DFT results

[DFT (PBEsol)] Au₅CuSn₆ (10-10) surface [P-31m], t_film = 6.4 Å: density of states within about 0.2 eV of the Fermi level = 0.607 states/eV per atom
[DFT (r2SCAN)] Hf4Ti4C5 [R3m], Mo substituting for Ti (3-fold site), 6.25% Mo (remark: doubtful: the average over energy may be far from the value at the Fermi level itself, and can even change the other way): density of states within about 0.4 eV of the Fermi level = 0.399 states/eV per atom
[hybrid DFT (HSE06)] V (10-11) surface [Im-3m], t_film = 10.2 Å: work function = 4.98 eV; vs observed: V (Im-3m): work function 4.1 eV
[LAK] delta-Cr, substitutional palladium (Pd_Cr) (12-fold site), 1 out of 32 (remark: doubtful: it includes the strain energy of another functional's geometry): substitution energy = 0.96 eV